DFT results

formula  symmetry  theory  result
UBa2Se2S2  I4/mmm  r²SCAN+rVV10  states at the Fermi level per eV per atom of its element (Ba 5d) 0.029; states at the Fermi level per eV per atom of its element (U 6d) 0.069; states at the Fermi level per eV per atom of its element (U 5f) 1.41; states at the Fermi level per eV per atom of its element (Se 4p) 0.049; states at the Fermi level per eV per atom of its element (S 3p) 0.051
SrNi6Sn6  Immm  DFT (r2SCAN)  states at the Fermi level per eV per atom of its element (Sr 4d) 0.57; states at the Fermi level per eV per atom of its element (Ni 3d) 0.75; states at the Fermi level per eV per atom of its element (Sn 5s) 0.070; states at the Fermi level per eV per atom of its element (Sn 5p) 0.32
YSrTe2  R-3m  r²SCAN+rVV10  states at the Fermi level per eV per atom of its element (Sr 4d) 0.36; states at the Fermi level per eV per atom of its element (Y 4d) 1.13; states at the Fermi level per eV per atom of its element (Te 5s) 0.004; states at the Fermi level per eV per atom of its element (Te 5p) 0.065
La12Pd5Sn  Immm  DFT (r2SCAN)  states at the Fermi level per eV per atom of its element (La 5d) 1.04; states at the Fermi level per eV per atom of its element (La 4f) 0.10; states at the Fermi level per eV per atom of its element (Pd 4d) 0.12; states at the Fermi level per eV per atom of its element (Sn 5s) 0.025; states at the Fermi level per eV per atom of its element (Sn 5p) 0.33
Ga4ZnPd3Ba2  P-4m2  DFT (r2SCAN)  states at the Fermi level per eV per atom of its element (Ba 5d) 0.57; states at the Fermi level per eV per atom of its element (Pd 4d) 0.21; states at the Fermi level per eV per atom of its element (Zn 3d) 0.014; states at the Fermi level per eV per atom of its element (Ga 4s) 0.054; states at the Fermi level per eV per atom of its element (Ga 4p) 0.71
ZnRu2Nb2  Cmcm  DFT (r2SCAN)  states at the Fermi level per eV per atom of its element (Nb 4d) 0.76; states at the Fermi level per eV per atom of its element (Ru 4d) 0.59; states at the Fermi level per eV per atom of its element (Zn 3d) 0.043
La8As3NS3  R-3m  r²SCAN+rVV10  states at the Fermi level per eV per atom of its element (La 5d) 0.72; states at the Fermi level per eV per atom of its element (La 4f) 0.081; states at the Fermi level per eV per atom of its element (As 4s) 0.002; states at the Fermi level per eV per atom of its element (As 4p) 0.075; states at the Fermi level per eV per atom of its element (N 2p) 0.010; states at the Fermi level per eV per atom of its element (S 3p) 0.043
ZnTe  Cmcm  r²SCAN+rVV10  states at the Fermi level per eV per atom of its element (Zn 3d) 0.012; states at the Fermi level per eV per atom of its element (Te 5s) 0.004; states at the Fermi level per eV per atom of its element (Te 5p) 0.40
Nb3Ti3Sb2  Pmm2  DFT (r2SCAN)  states at the Fermi level per eV per atom of its element (Ti 3d) 1.51; states at the Fermi level per eV per atom of its element (Nb 4d) 1.18; states at the Fermi level per eV per atom of its element (Sb 5s) 0.022; states at the Fermi level per eV per atom of its element (Sb 5p) 0.15
Sn2Al3CoSc3  P-62m  DFT (r2SCAN)  states at the Fermi level per eV per atom of its element (Sc 3d) 0.53; states at the Fermi level per eV per atom of its element (Co 3d) 0.47; states at the Fermi level per eV per atom of its element (Al 3p) 0.13; states at the Fermi level per eV per atom of its element (Sn 5s) 0.009; states at the Fermi level per eV per atom of its element (Sn 5p) 0.097
Sr3Pt2Zn9  Immm  DFT (r2SCAN)  states at the Fermi level per eV per atom of its element (Sr 4d) 0.59; states at the Fermi level per eV per atom of its element (Pt 5d) 0.21; states at the Fermi level per eV per atom of its element (Zn 3d) 0.006
Yb2PbSe4  Pnma  r²SCAN+rVV10  states at the Fermi level per eV per atom of its element (Pb 6s) 0.024; states at the Fermi level per eV per atom of its element (Pb 6p) 0.030; states at the Fermi level per eV per atom of its element (Yb 5d) 0.044; states at the Fermi level per eV per atom of its element (Yb 4f) 1.67; states at the Fermi level per eV per atom of its element (Se 4p) 0.34
Co2Tm3Ge4  C2/m  DFT (r2SCAN)  states at the Fermi level per eV per atom of its element (Tm 5d) 0.53; states at the Fermi level per eV per atom of its element (Co 3d) 0.76; states at the Fermi level per eV per atom of its element (Ge 4s) 0.020; states at the Fermi level per eV per atom of its element (Ge 4p) 0.19
YCBr  C2/m  r²SCAN+rVV10  states at the Fermi level per eV per atom of its element (Y 4d) 0.45; states at the Fermi level per eV per atom of its element (C 2p) 0.22; states at the Fermi level per eV per atom of its element (Br 4p) 0.041
BiNiTi  Pmma  r²SCAN+rVV10  states at the Fermi level per eV per atom of its element (Ti 3d) 0.79; states at the Fermi level per eV per atom of its element (Ni 3d) 0.32; states at the Fermi level per eV per atom of its element (Bi 6s) 0.033; states at the Fermi level per eV per atom of its element (Bi 6p) 0.40
TaAgAu2  P4/mmm  DFT (r2SCAN)  states at the Fermi level per eV per atom of its element (Ta 5d) 1.17; states at the Fermi level per eV per atom of its element (Ag 4d) 0.049; states at the Fermi level per eV per atom of its element (Au 5d) 0.15
La2PTe  R3m  r²SCAN+rVV10  states at the Fermi level per eV per atom of its element (La 5d) 1.14; states at the Fermi level per eV per atom of its element (La 4f) 0.086; states at the Fermi level per eV per atom of its element (P 3p) 0.055; states at the Fermi level per eV per atom of its element (Te 5s) 0.005; states at the Fermi level per eV per atom of its element (Te 5p) 0.072
Ga4Au3Ba2Sb  P-4m2  DFT (r2SCAN)  states at the Fermi level per eV per atom of its element (Ba 5d) 0.42; states at the Fermi level per eV per atom of its element (Au 5d) 0.076; states at the Fermi level per eV per atom of its element (Ga 4s) 0.037; states at the Fermi level per eV per atom of its element (Ga 4p) 0.39; states at the Fermi level per eV per atom of its element (Sb 5s) 0.023; states at the Fermi level per eV per atom of its element (Sb 5p) 0.23
Au3Pd4Sc  I4/mmm  DFT (r2SCAN)  states at the Fermi level per eV per atom of its element (Sc 3d) 0.20; states at the Fermi level per eV per atom of its element (Pd 4d) 0.16; states at the Fermi level per eV per atom of its element (Au 5d) 0.098
Cu3Y2La  P4/mmm  DFT (r2SCAN)  states at the Fermi level per eV per atom of its element (La 5d) 1.24; states at the Fermi level per eV per atom of its element (La 4f) 0.12; states at the Fermi level per eV per atom of its element (Y 4d) 0.73; states at the Fermi level per eV per atom of its element (Cu 3d) 0.11
AuPd2Sr8  C2/m  DFT (r2SCAN)  states at the Fermi level per eV per atom of its element (Sr 4d) 0.63; states at the Fermi level per eV per atom of its element (Pd 4d) 0.061; states at the Fermi level per eV per atom of its element (Au 5d) 0.021
Pd14TiZr  P4/mmm  DFT (r2SCAN)  states at the Fermi level per eV per atom of its element (Zr 4d) 0.44; states at the Fermi level per eV per atom of its element (Ti 3d) 0.72; states at the Fermi level per eV per atom of its element (Pd 4d) 0.76
LaNi9In2  P4/mbm  DFT (r2SCAN)  states at the Fermi level per eV per atom of its element (La 5d) 0.32; states at the Fermi level per eV per atom of its element (La 4f) 0.080; states at the Fermi level per eV per atom of its element (Ni 3d) 0.80; states at the Fermi level per eV per atom of its element (In 5s) 0.063; states at the Fermi level per eV per atom of its element (In 5p) 0.27
Zn2Pd4Sr3  C2/m  DFT (r2SCAN)  states at the Fermi level per eV per atom of its element (Sr 4d) 0.36; states at the Fermi level per eV per atom of its element (Pd 4d) 0.13; states at the Fermi level per eV per atom of its element (Zn 3d) 0.006